First-principles data

[rev-vdW-DF2] chd adsorbed on Mo(110) precovered with 10.7 F per nm², 1.12 nm² cell, chd: 1,3-cyclohexadiene (remark: the layer rearranges into a higher form than its reference, and a lower one may exist; the layer has a lower arrangement that the search missed): closest C(ads)–Mo(surf) contact = 2.30 angstrom, closest H(ads)–Mo(surf) contact = 1.94 angstrom, r_max(C–C), adsorbate-internal bonds = 1.53 angstrom, C-H bond length of the adsorbed species = 1.18 angstrom